Calculated properties

a layer of atomic N on the stepped Ir(211) surface, 5.5 N atoms/nm²
functional: rev-vdW-DF2
remark: this method missed its lab check on pure metals; metastable, as a structure with two adatoms bonded lies lower
mean adsorption energy per N atom (N taken from gaseous NH3 minus 3/2 H2, negative if exothermic): 0.61 eV

the reaction Rh(acac)2* → Rh(CH3C(O)CHC(CH2)O)(acac)* + H* on Rh(100), acac: acetylacetonate
functional: rev-vdW-DF2
C-H distance in the transition state (breaking bond): 1.38 Å
magnitude of the transition state's imaginary frequency (rigid slab): 590 cm-1
net Bader charge on the adsorbate in the transition state: -0.45 e
zero-point correction to the forward barrier: -0.09 eV

clean (-111) face of HfO2 in the monoclinic phase, C atom (bonded to 3 H and N; C-N 1.45 Å; one of 9 alike) of intact adsorbed Ta(NMe2)5, coverage 0.76 per nm²
functional: r²SCAN+rVV10
remark: partly dissociated, with a bond stretched by over 18%
shortest bond length C-H: 1.08 Å
longest bond length C-H: 1.10 Å
height above the adsorbate-free surface's top heavy atom: 4.5 Å

a-InGaZnO4 (6.9 OH/nm²), band of the Ga-O stretch of O bonded to Ga and W (one mode per cell) at the reacting site before the step O-WF5* + H2O → O-WF4(OH)* + HF (earlier: WF6 binds at O-H and loses F as HF), 1.2 nm² cell
functional: DFT-PBEsol
remark: such values missed their lab check in r2SCAN+rVV10; one small patch, and a learned potential made the glass; less sure, as it couples to atoms that were held
harmonic wavenumber: 448 cm-1

pair of N-on-Se defects facing each other across a suspended 2H-MoSe2 monolayer
functional: rev-vdW-DF2
most stable charge with Fermi level in mid gap: 0.00 e

tetragonal Ta2Si (I4/mcm, tetragonal), isolated [001] nanowire with a diameter of 0.85 nm, made, 18 atoms per repeat, as Ta12Si6
functional: RPBE on rescaled r²SCAN geometries
remark: not checked against measurements
excess energy over the bulk crystal (0 K): 1.373 eV/atom
excess energy per nominal surface area (0 K): 2.87 J/m²

α-quartz SiO2 (P3221), Ga on Si's site next to Mg on Si's site, charge -1, atom: Mg with 4 O at 1.81 to 2.02 Å, part of the defect
functional: HSE06 ΔSCF on r²SCAN geometries
remark: such values missed their lab check, which had only other elements; the frozen core may make Mg's shifts 10 to 20% too large
core-level Mg 2p binding-energy shift (relative to Mg on Si's site at charge -2): 2.98 eV

wurtzite AlN with Ca on 12.5% of the cation sites and Sn on 12.5% of the cation sites, stress-free, one quasi-random Al36Ca6Sn6N48 cell, uniform polarization reversal through the layered hexagonal structure
functional: r²SCAN+rVV10
remark: not checked against measurements
switching barrier: 240.6 meV per formula unit
energy of the reversed state relative to the start, with the dopants left in place: -10.2 meV per formula unit
spontaneous polarization (half the charge switched along c): 122.7 μC/cm²

a CuInP2S6-type monolayer of CuGaP2S6 in its polar form, the polar form is taken with its dipole pointing up, in an applied vertical field D/ε0, positive upward, atoms held fixed
functional: r²SCAN+rVV10
remark: not checked against measurements
computed band gap at 2 V/nm: 1.854 eV

AlH3(N(CH3)3) adsorbed on Mo(110) precovered with 2.3 acac per nm², 1.75 nm² cell, acac: acetylacetonate
functional: rev-vdW-DF2
remark: this method missed its lab check on clean surfaces; it may split as it lands; an adsorbed state may be short-lived; the layer has a lower arrangement that the search missed; the clean surface's cell may differ in width
change in adsorption energy from the clean surface (positive if weaker): 0.61 eV

(0001) face of SiC (4H polytype) bearing one OH per uppermost Si atom, surface O atom (bonded to Si, and to Si of the adsorbate; level with the adsorbate-free surface's top heavy atom) beside the adsorbed product of the step O-H* + SiH3(NiPr2) → O-SiH3* + HNiPr2, coverage 1.02 per nm²
functional: HSE06 ΔSCF on r²SCAN+rVV10 geometries
remark: its lab check passed, but had no case like this; an idealized termination; the product may have lower forms
core-level O 1s binding energy (from the vacuum level of the adsorbate-free surface, calibrated to one measured line): 536.41 eV

ZnS (wurtzite), Mg content 50% of cation sites, stress-free, one quasi-random Zn24Mg24S48 cell, lowest unconstrained path found for polarization reversal in 48 formula units
functional: DFT-PBEsol
remark: not checked against measurements
switching barrier: 62.0 meV per formula unit

antipolar o-ZrO2 (Pbca) with 3.12% of cation sites occupied by Ba and 6.25% by Ta, stress-free, one quasi-random Zr29Ta2BaO64 cell
functional: DFT-PBEsol
remark: not checked against measurements
shortest edge of the pseudocubic cell: 5.036 Å
middle edge of the pseudocubic cell: 5.089 Å
longest edge of the pseudocubic cell: 5.260 Å

second intermediate in the aqueous cleavage of the Si-O bond of SiF3-OAl(OH)3⁻ (a cluster model of a silicate of Al) by F⁻, 3 further explicit waters, etchant at 1 mol/L, associative path; at this point: adduct
functional: ωB97M-V/SMD//B3LYP-D4
remark: continuum solvation is poor at so high a charge
Si-O Wiberg bond order (bond to the leaving group): 0.64
intrinsic atomic orbital charge on the central Si: 1.96 e
intrinsic atomic orbital charge on the leaving O: -1.08 e

diamond cubic Si (Fd-3m), Ge on Si's site next to Se on Si's site, net spin 1 μB at charge +1 and 0 μB at charge 0
functional: DFT-r2SCAN
remark: such energies were too low in their lab check
vertical emission energy if radiative (electron capture at charge +1): 0.17 eV
vertical photoionization energy (electron release from charge 0): 0.20 eV
vertical emission energy if radiative (hole capture at charge 0): 0.58 eV
vertical photoionization energy (hole release from charge +1): 0.61 eV

gas-phase ion-pair formation e⁻ + CrO2(OiPr)2 → CrO(OiPr)2⁺ + O⁻ + e⁻
functional: r²SCAN-D4//ωB97X-D3(BJ)
remark: not checked against measurements; the double hybrid and the other functionals disagree
thermochemical threshold energy at 0 K: 11.33 eV

A-type La2O3, defect pair of the lanthanum vacancy and hafnium at the lanthanum position, charge +1, spin 1/2, about C1 symmetry
functional: DFT-HSE06
remark: a lower, rearranged state exists
net spin on all the Hf atoms: 0.00 electrons
net spin on all the La atoms: 0.00 electrons
net spin on all the O atoms: 1.00 electrons

the reaction Si2Cl6* → 2 SiCl3* on Si-terminated CoSi2(111) precovered with 1.8 PF3 per nm², 1.12 nm² cell
functional: RPBE//rev-vdW-DF2
remark: a lower path, on which other bonds change too, may exist; only an estimate, as no saddle converged
energy of the transition state relative to the gas-phase reactant: 3.60 eV

m-ZrO2 (-111) slab in vacuum (P21/c, 6 cation layers), with 2 H2O taken up on each face, doped with 1 La for Zr and 1 interstitial H per 44 Å² cell, dopants in the middle layers
functional: PBEsol on r²SCAN+rVV10 geometries
remark: not checked against measurements; sensitive to the arrangement of H
magnitude of the change on doping in the vacuum-level step: 0.32 eV

bare GaN(10-10), ordered monolayer of the phosphonic acid C11H25O3P (R-PO(OH)2 → RPO3H* + H*, R = undecyl, H* on a surface anion), 2.43 molecules per nm², 2 per cell
functional: r²SCAN+rVV10 on rev-vdW-DF2 geometries
remark: this kind of calculation missed its lab check; such changes were mostly too negative; protons moved, so the layer isn't quite the equation's product
change in work function on coating (the step in the vacuum level, with no band bending): 0.62 eV

wurtzite BeO (P63mc, hexagonal), defect pair of fluorine at the oxygen position and boron at the beryllium position, charge -2, C1 symmetry, local vibrational mode: the only one, mainly a stretch of O-B
functional: DFT-r2SCAN
remark: its lab check passed, but had no case like this; may lie within the host's longitudinal optical band
harmonic wavenumber: 1110 cm-1
harmonic wavenumber (104-site cell, one k-point): 1111 cm-1
harmonic wavenumber (¹⁰B in place of ¹¹B at the defect's B): 1128 cm-1

diamond (C), defect pair of a substitutional sulfur atom and a substitutional sulfur atom, charge +1, C2h symmetry
functional: DFT-r2SCAN
mean distance from S to 3 C neighbours (for the other of the defect's two S): 1.704 Å
mean distance from S to 3 C neighbours (for one of the defect's two S): 1.705 Å
net spin moment: 1 μB

bare Au(111), ordered monolayer of the phosphonic acid C6H2F5O3P (R-PO(OH)2 → RPO3H* + ½ H2, R = pentafluorophenyl), 2.75 molecules per nm², 1 per cell
functional: r²SCAN+rVV10 on rev-vdW-DF2 geometries
remark: not checked against measurements; without the herringbone reconstruction
reaction energy per molecule (from the uncoated surface and the gas, negative if favourable): -0.83 eV
work function of the uncoated surface: 5.28 eV

orthorhombic Ni2Si (Pnma, orthorhombic), tin at the nickel position, the lowest of the inequivalent sites, rich limits set by the pure elements or spontaneous vacancies, ignoring other compounds
functional: RPBE on r²SCAN geometries
remark: not checked against measurements
solution energy (Ni-rich, Sn from bulk Sn): 3.35 eV
solution energy (Si-rich, Sn from bulk Sn): 2.58 eV

gaseous PMe2Ph, name: dimethyl(phenyl)phosphine
functional: binary-encounter-Bethe (BEB) theory on G0W0 levels//ωB97X-D3(BJ)
remark: this method missed its lab check
peak total electron-impact ionization cross section: 24.6 Å²

SiHCl3* dissociation to SiHCl2* + Cl* on the Co/Si termination of CoSi(100), EtCp-precovered at 1.9 nm⁻², 1.56 nm² cell
functional: r²SCAN+rVV10//rev-vdW-DF2
remark: not checked against measurements; it may split as it lands; the slab's lower magnetic state isn't used
reaction energy (each species adsorbed separately): -1.34 eV

amorphous In-Ga oxide (In:Ga = 1:5), O atom (bonded to 1 In and 3 Ga; 2.70 Å from the defect) at interstitial H (charge +1; as a hydroxyl; nearest metals Ga at 2.5 Å, In at 2.6 Å, Ga at 2.6 Å, In at 2.6 Å and Ga at 2.7 Å)
functional: HSE06 on r²SCAN geometries
remark: such values missed their lab check; a learned potential made the glass
quadrupole coupling C_Q of ¹⁷O: 3.22 MHz

cubic Y2O3 (Ia-3, cubic), defect pair of the oxygen vacancy and calcium at the yttrium position, charge 0, spin 1/2, on the Y site with 6 O at a mean 2.28 Å, about C1 symmetry, nucleus: O with 4 Y at 2.25 to 2.32 Å, 4.54 Å from the atom with the most spin
functional: DFT-HSE06
principal ¹⁷O hyperfine value (smallest in size): -6.91 MHz
principal ¹⁷O hyperfine value (middle in size): -7.07 MHz
principal ¹⁷O hyperfine value (largest in size): -14.1 MHz
core-polarization part of the isotropic ¹⁷O hyperfine coupling: 1.53 MHz

SiMe3(NMe2) adsorbed on hydroxylated α-Al2O3(0001), with 5.1 terminal OH and 5.1 bridging OH per nm², coverage 0.73 per nm², intact
functional: r²SCAN+rVV10
remark: not checked against measurements; a bond of the surface opens
adsorption energy (negative if bound): -0.88 eV

zinc-blende GaAs (F-43m), Be on Ga's site next to a vacancy of As, charge 0, atom: Ga with 3 As at 2.50 to 2.62 Å and 1 Ga at 2.94 Å, 2.0 Å from the defect
functional: PBEsol ΔSCF on r²SCAN geometries
remark: such values missed their lab check, which had only other elements; one k-point can split like atoms by about 0.3 eV
core-level Ga 2p binding-energy shift (relative to the perfect crystal): -0.18 eV

hexagonal IrAl3 (P63/mmc, hexagonal), Na3As-type structure, in shear on (11-20) along [1-100], other stresses relaxed
functional: DFT-r2SCAN
true shear stress (at 1.4% shear strain): 0.53 GPa
true shear stress (at 3.5% shear strain): 1.57 GPa
true shear stress (at 7% shear strain): 3.46 GPa
true shear stress (at 10.5% shear strain): 4.86 GPa
true shear stress (at 14% shear strain): 6.68 GPa
true shear stress (at 17.5% shear strain): 8.27 GPa

amorphous phase of In-Ga-Zn-O with 2:1:3 cation stoichiometry, In atom (bonded to 6 O at 2.08 to 2.50 Å), defect-free, quenched sample 6
functional: HSE06 on r²SCAN geometries
remark: such values missed their lab check, which had only other elements; a learned potential made the glass
quadrupole coupling C_Q of ¹¹⁵In: 171 MHz